* the gas-phase dissociation MgCp(SiMe3)⁺ → Mg(SiMe3)⁺ + Cp: ωB97M-V//ωB97X-D3(BJ) (remark: not checked against measurements) ΔE_diss(0 K) 1.96 eV
* gas-phase dissociation Mn(OH)(Me-amd)⁻ → Mn(OH)⁻ + Me-amd, Me-amd: N,N'-dimethylacetamidinato: ωB97M-V//ωB97X-D3(BJ) (remark: not checked against measurements; spin-contaminated) ΔE_diss(0 K) 2.87 eV